Calculated properties

Task: estimate the DFT-HSE06 result for a missing C atom near the SiO2/4H-SiC(11-20) interface (at a depth of 0.7 Å in the 4H-SiC from interface 1, site bound to 4 Si) (remark: one site in one model; this method missed its lab check).
Answer: isotropic Si-29 hyperfine coupling of the atom with the most spin (charge state -1) -481.5 MHz

Task: estimate the DFT-HSE06 result for As on Si's site near the interface of SiO2 on Si(001) (model 3) (1.6 Å deep in the a-SiO2 layer measured from interface 2, bonded to 4 O) (remark: one site in one model; this method missed its lab check).
Answer: isotropic Si-29 hyperfine coupling of the atom with the most spin (charge state 0) -653.9 MHz

Q: What does DFT-HSE06 give for a Si dangling bond (backed by two Si and one Ge, a centre of the Pb family) with added F near the interface of SiO2/Si0.5Ge0.5(001) strained to Si (within Si0.5Ge0.5, 0.9 Å from interface no. 1) (remark: one site in one model; the passivant doesn't stay bonded at the defect; the defect moves or rebonds away from this site; its rebonding leaves an atom further out short of a bond; this method missed its lab check)?
A: The isotropic Si-29 hyperfine coupling of the atom with the most spin (charge state -1) is -302.0 MHz.